[PBEsol] Ca at the bcc Mo Σ5 (210)[001] symmetric tilt GB, one solute atom per 0.89 nm² (remark: only its sign in r2SCAN was checked against measurements): change in ideal work of separation per segregant atom, Rice-Wang thermodynamic model, segregant remaining at its as-fractured site (negative if embrittling) = -2.05 eV